DFT results

TbHg(100)/MgAl2O4(100) by r2SCAN+rVV10 => shortest film–substrate distance 2.20 Å
crystalline ZrN on amorphous Al2O3 with 2 O/nm² between them by r2SCAN meta-GGA (remark: a learned potential made the glass) => separated-electrode WF 4.605 eV, work of separation with slabs frozen at the interface geometry 3.510 J/m2